1. ferroelectric o-phase (Pca21) ZrO₂ (111) layer between two grounded Ru (0001) contacts, 6 cation planes thick, hcp Ru strained to fit the film, abrupt single-domain model, polarization counted from cubic fluorite, with 1/2 N added for each outermost cation at its top interface, at the top electrode: TASK on r²SCAN+rVV10 geometries (remark: the same calculation in r2SCAN+rVV10 missed its lab check; includes any change in the interface's bonding) change in the interfacial barrier E_C − E_F on ferroelectric switching (P away from minus toward the electrode) -0.12 eV
2. bare w-ZnO(10-10), surface Zn atom (bonded to 3 O, and to N of the adsorbate; 0.1 Å above the adsorbate-free surface's top heavy atom) beside the adsorbed product of the step SiH3* → SiH2* + H* (earlier: SiH3(NiPr2) dissociates at its bond to NiPr2), areal coverage of 0.75 per square nanometer: HSE06 ΔSCF on r²SCAN+rVV10 geometries (remark: its lab check passed, but had no case like this; its calibration, in a metal, may not carry over; the product may have lower forms) binding energy E_b of the zinc 2p3/2 level with respect to the vacuum level of the surface without adsorbates (calibrated to one measured line) 1026.00 eV